Computed values

La4BiAsSe2 (space group P2/m) by DFT-PBEsol → bulk modulus 68 GPa